Calculated properties

formula & case & method & remark & result \\
\hline
CH2C(O)CHC(CH2)O* → CH2C(O)CHC(CH)O* + H* on Mo(111) & - & optB88-vdW//rev-vdW-DF2 & not checked against measurements & Δ_rE for separately adsorbed species 0.04 eV \\
butanal adsorbed on dried amorphous SiO2, with strained, exposed Si and 1.4 free OH per nm² & coverage 0.69 per nm², reacted: its O on 1 Si, 1 of its C on 1 O, inserted into a surface bond, and in the surface 1 Si-O bond opened & ωB97M-V//r2SCAN+rVV10 & the same calculation in r2SCAN+rVV10 missed its lab check; one small patch, and a learned potential made the glass; the surface is metastable, as it has a lower form; other products may be lower & ΔE_ads, reactive, from the gas phase (exothermic < 0) -2.49 eV \\
F occupying the oxygen site in a-InGaZnO4 & Fermi level at the conduction band minimum, against ½F2 and ½O2 & HISS & a learned potential made the glass; not checked against measurements; some sites trap no further electrons & standard deviation of the formation energy over sites, charge state +1 0.35 eV \\
interstitial H near the interface of nitrided SiO2 on 4H-SiC(11-20) & 5.5 Å into the amorphous SiO2 from interface 1, bonded to 1 O at charge +1, bonded to 1 Si at charge -1 & TASK & one site in one model; its depth differs with its charge; the same calculation in HSE06 missed its lab check & effective correlation energy U for defect charge q = 0 -0.78 eV \\
wurtzite Al0.75Sc0.25N alloyed with Ga at 8.33% of the cation sites & (0001) film at -2% biaxial strain, one quasi-random Al32Sc12Ga4N48 cell, single domain & DFT (LDA) & not checked against measurements & elastic modulus C11 344 GPa; elastic modulus C12 171 GPa; elastic modulus C13 139 GPa; elastic modulus C33 296 GPa; elastic modulus C44 86 GPa \\
amorphous mixed oxide of indium, gallium and zinc in the atomic proportions 4:2:3 & In atom (bonded to 5 O; 3.60 Å from the defect) at interstitial H (charge +1; as a hydroxyl; nearest metals Zn at 2.2 Å, Zn at 2.6 Å, In at 2.6 Å, In at 2.7 Å and In at 2.8 Å) & DFT-r2SCAN & such values missed their lab check, which had only other elements; a learned potential made the glass & QCC C_Q for In-115 -157 MHz; asymmetry parameter of the nuclear quadrupole interaction 0.55 \\
RuO4 adsorbed on Ru(0001), with a quarter layer of O in hcp hollows (2×2) & coverage 0.99 per nm², intact & r2SCAN+rVV10 & partly dissociated, with a bond stretched by over 18%; at best metastable, as a reacted form is lower in r2SCAN+rVV10 & net atoms-in-molecules (Bader) charge on the adsorbate -1.76 e; adsorption-induced work function change 0.36 eV \\
H/Ir(111) with 23.6 H atoms nm⁻² adsorbed on the originally clean surface & 0.76 nm² cell & r2SCAN+rVV10 & - & Q_Bader (mean) of added H bound to 1 Ir -0.05 e; mean length of the H-Ir bonds formed by added H with Ir coordination number 1 1.580 Å \\